crystal, space group, functional, result
Nb6AsSeS6, Pm, r²SCAN, density 5.87 g/cm³; energy above competing phases 68 meV/atom; cohesive energy 5.55 eV/atom; states at Fermi level 0.28 per eV per atom
S4 Sc4 Se1, #87, r²SCAN, density 3.58 g/cm³; energy above competing phases 15 meV/atom; cohesive energy 5.54 eV/atom; states at Fermi level 0.36 per eV per atom
Sb3 Te1 Ti4, #194, r²SCAN, shear modulus 48 GPa; Young's modulus 121 GPa
Ba7Cu2Bi, Cmc21, r2SCAN+rVV10, shear modulus 8 GPa; Young's modulus 21 GPa